{"compound": "C7H5F2NO", "space_group": "P21", "method": "r²SCAN+rVV10", "N 2p PDOS per atom integrated over occupied states": 3.8, "DOS-weighted average of E − E_VBM over occupied N 2p states [eV]": -5.87, "F 2p PDOS per atom integrated over occupied states": 5.3, "DOS-weighted average of E − E_VBM over occupied F 2p states [eV]": -5.90}
{"compound": "Ti3CPN", "space_group": "P-3m1", "method": "r2SCAN", "ε_2^inter(3 eV)": 11, "ε_2^inter(5 eV)": 8.8}
{"compound": "thortveitite-type Zn2P2O7", "method": "r2SCAN", "m_h at 30° to the (001) plane normal [m_0]": 0.99, "b-axis hole mass m_h,b [m_0]": 1.1, "hole effective mass at 30° from the a axis [m_0]": 5.7}
{"compound": "C28H28Cl2Sn2", "space_group": "P-1", "method": "r²SCAN+rVV10", "bulk modulus [GPa]": 10}